[DFT-HSE06] wurtzite GaN, vacancy on the Ga sublattice neighboring Ga-site Mn, charge -3, spin 2, about Cs symmetry, nucleus: Ga with 4 N at 1.90 to 1.95 Å, 3.23 Å from the atom with the most spin (remark: may be spin-contaminated): quadrupole coupling eQVzz/h of ⁶⁹Ga = -11.9 MHz, field-gradient asymmetry η = 0.05, net spin on the atom (in its Voronoi cell) = 0.010 electrons, net s spin on the atom (in its PAW sphere) = 0.004 electrons, net p spin on the atom (in its PAW sphere) = 0.005 electrons, net d spin on the atom (in its PAW sphere) = 0.002 electrons